{"formula": "hexagonal close-packed Al", "case": "uniaxially strained by +1.6% along [0001]", "xc": "LDA", "remark": "without LO-TO splitting", "highest optical phonon frequency at Γ [cm-1]": 303}
{"formula": "CsCdSb", "sg": "P6₃/mmc", "xc": "r²SCAN", "remark": "without LO-TO splitting", "highest optical phonon frequency at Γ [cm-1]": 159}
{"formula": "KAl₂BiO₆", "sg": "R3", "case": "under an applied pressure of 8 GPa", "xc": "r2SCAN+D3(BJ)", "remark": "without LO-TO splitting", "highest optical phonon frequency at Γ [cm-1]": 802}
{"formula": "ordered Zr₀.₇₅Ti₀.₂₅O₂", "sg": "P4̄3m", "case": "+1.6% (001) biaxial strain", "xc": "PBEsol", "remark": "without LO-TO splitting", "highest optical phonon frequency at Γ [cm-1]": 715}
{"formula": "Ir₂Ga₃", "sg": "P3̄m1", "xc": "HSE06", "remark": "without LO-TO splitting", "highest optical phonon frequency at Γ [cm-1]": 245}
{"formula": "Rb₂ZrCl₆", "sg": "R3̄", "xc": "vdW-DF-cx", "remark": "without LO-TO splitting", "highest optical phonon frequency at Γ [cm-1]": 328}
{"formula": "Ag₄SnBi", "sg": "F4̄3m", "xc": "PET-MAD-S 1.6 (machine-learned potential)", "remark": "without LO-TO splitting", "highest optical phonon frequency at Γ [cm-1]": 211}
{"formula": "YNiB₂", "sg": "Amm2", "case": "uniaxially strained by +0.75% along [100]", "xc": "HSEsol", "remark": "without LO-TO splitting", "highest optical phonon frequency at Γ [cm-1]": 1039}